## Cu₂RhAl₃ (space group #123), at the lattice parameters of Ru₂RhAl₃
r2SCAN+rVV10 results
density of states within about 0.2 eV of the Fermi energy: 0.313 states/eV per atom

## W4C3 (space group R-3m)
DFT-PBEsol results
wavenumber of the lowest-lying optical phonon at the Brillouin zone centre (negative if imaginary): 74.73 cm-1

## TiTe3Se (space group Ama2), on the lattice of HfTe3Se
DFT-PBEsol results
Debye characteristic temperature from elastic data: 204.3 K

## Co₃CuPtNi₃ (space group #69)
EAM (force field) results
wavenumber of the lowest-lying optical phonon at the Brillouin zone centre (negative if imaginary): 86.60 cm-1